Formula  Space group  Case  Method  Remark  Result
MnP-type palladium monosilicide  Pnma, no. 62  -3% biaxial strain in the (001) plane, other dimensions held  LDA  -  density of states within about 0.2 eV of the Fermi level 0.262 states/eV per atom; energy relative to the unstrained cell 34.27 meV/atom; mean in-plane stress, positive in tension -13.72 GPa
Pt2AuCu2  C2/m, no. 12  -  BEEF-vdW  -  formation energy -0.06 eV per atom
ordered Zr0.75Ti0.25N  Pmm2, no. 25  -  AM05  -  density of states within about 0.2 eV of the Fermi level 0.278 states/eV per atom
MgInAlTe4  I-4, no. 82  +1% uniaxial strain along [100]  PBEsol  -  volume 33.0 Å³ per atom
CoIr3Ge4  Pm  -  PET-OMat-S (machine-learned potential)  -  transverse speed of sound in a polycrystal 2.334 km/s; elastic Debye temperature 312.5 K
Y2VCu3  R-3m, no. 166  on the lattice of Y2VIr3  HSE06  -  magnetic moment 0.66 μB per atom
Sn2Si7C  R3m  -0.75% biaxial strain in the (0001) plane  OFR2  -  density of states within about 0.2 eV of the Fermi level 0.108 states/eV per atom
SrZrPt2Zn2  P-3m1, no. 164  -  r2SCAN  -  calculated band gap 0.00 eV
CuCd2GaS4  I-4, no. 82  -  r2SCAN  -  calculated smallest direct gap 0.970 eV
B2 NiMn  Pm-3m  +1.6% uniaxial strain along [110], other dimensions held  LDA  -  magnetic moment 2.16 μB per atom
CaLuGaSi  Amm2, no. 38  -  optB86b-vdW  -  density of states within about 0.2 eV of the Fermi level 0.691 states/eV per atom
Ba3Pt3AlZn2In3  Cm, no. 8  -  LDA  doubtful: it includes the strain energy of another functional's geometry  formation energy -0.58 eV per atom
Au2CdSiS3Te  Cm, no. 8  -  LDA  -  volume 22.1 Å³ per atom
B4CO4  I-4  at 5 GPa  PBEsol  -  lowest optical phonon at the zone centre (negative if imaginary) 482.0 cm⁻¹; mean lattice thermal conductivity at 300 K 180.8 W/(m K); lattice thermal conductivity across the c axis at 300 K 181.5 W/(m K); lattice thermal conductivity along the c axis at 300 K 179.4 W/(m K); mean lattice thermal conductivity at 300 K with a single isotope of each element 194.9 W/(m K)
Co2PtNi  I4/mmm, no. 139  -2% biaxial strain in the (100) plane  PBEsol  -  magnetic moment 1.13 μB per atom
ZnPd2In  Fm-3m  -  BEEF-vdW  without LO-TO splitting  highest zone-center phonon 158 cm⁻¹